Computed values

At the GGA-PBEsol level, NdSiO (No. 12) (remark: not the ground state) shows a mean distance from the Nd site to its 4 nearest neighbours of 2.318 Å. At the DD-PBE0 level, Al2TiO5 (aluminium titanate) (No. 58) (at 5 GPa) shows a calculated smallest direct gap of 6.704 eV. According to optB88-vdW, TaVZr2Se8 (P-1) (remark: doubtful: it includes the strain energy of another functional's geometry) has a formation energy of -1.11 eV/atom. At the SevenNet-l3i5 (machine-learned potential) level, Ba7Ga3O2 (Cmmm) shows a formation energy of -1.02 eV/atom. At the B1WC level, Ba3ZnSe4 (No. 167) (under uniaxial strain of +1.6% in the [0001] direction) shows an onset of strong absorption (10 per μm) of 3.526 eV, a reflectance at 589 nm of 16.47 %, a refractive index at 589 nm of 2.366, an extinction coefficient at 589 nm of 0.000, a refractive index at 193 nm of 2.326 and an extinction coefficient at 193 nm of 1.853. According to r²SCAN, LiNbCoAl (No. 216) ([110] axis strained by -2.4%, remaining dimensions unchanged) has a median energy of the optical transitions of 2.380 eV, an energy relative to the unstrained cell of 7.155 meV/atom and a uniaxial stress, positive in tension of -7.685 GPa. At the MACE-MPA-0 (machine-learned potential) level, Pb5SSe3Te (I4mm) shows a volume of 31.0 Å³/atom. According to HSE06, Ta4Pt5 (I4/mmm) (remark: doubtful: it includes the strain energy of another functional's geometry) has a formation energy of -0.61 eV/atom.